Calculated properties

orthorhombic WYO4 (space group Cmmm) (-1% biaxial strain in the (001) plane) was studied in PET-OMAD-S (machine-learned potential) (remark: without LO-TO splitting), where its maximum zone-center phonon frequency (no LO-TO splitting) equals 786 cm^-1.